First-principles data

We ran GAM on tetragonal Fe-Ni-Zn compound FeNi9Zn2 in P4/mmm (-3% biaxial strain in the (001) plane) and found that its net magnetization is 0.6 μ_B/atom.
We ran hybrid DFT (HSE06) on CdMg3S3Se in Pmm2 and found that its computed band gap E_g is 3.4 eV.
When orthorhombic LiSnNO in Pmmn is calculated with DFT (PBEsol) (remark: without LO-TO splitting), the maximum zone-center phonon frequency (no LO-TO splitting) is 695 cm-1.
When triclinic CuHg2GaSe3S in P1 is calculated with MACE-MPA-0 (machine-learned potential), the cell volume per atom is 26 A^3/atom.
When KLuO2 in P63/mmc is calculated with DFT (r2SCAN), the formation energy per atom is -3.0 eV/atom.
We ran vdW-DF-cx on orthorhombic Hf-V-Ni compound HfVNi4 in Pmmn (on the lattice of VMoNi4) and found that its DOS near E_F (about ±0.4 eV) is 0.831 states/eV per atom.
When orthorhombic iron ruthenium silicide Fe5Ru4Si3 in Imm2 is calculated with DFT (r2SCAN), the density ρ is 8.682 g/cm^3, the ⟨d_NN⟩ is 2.479 Å, the lattice constant a is 4.105 Å, the cell parameter along the b axis is 12.30 Å, the lattice parameter c is 5.814 Å and the mean Ru-site bond distance (CN = 8) is 2.520 Å.
We ran DFT (r2SCAN) on monoclinic Ca2Si3O8 in C2/m and found that its electron effective mass m* is 0.50 m₀.